First-principles data

Crystal & Space group & Case & Functional & Remark & Result \\
\hline
CrMn2Si & Fm-3m & Ti substituting for Mn, 1 in 16 & DFT-LDA & doubtful: it includes the strain energy of another functional's geometry & energy of substitution 0.60 eV \\
Mg$_3$CdSn$_2$O$_8$ & Imm2 & neutral cadmium-on-tin antisite, 28-atom cell & r²SCAN+D3(BJ)-ATM & - & total spin magnetic moment of the cell 2 μ_B; largest single-site spin moment (m$_{max}$) 0.359 μ_B \\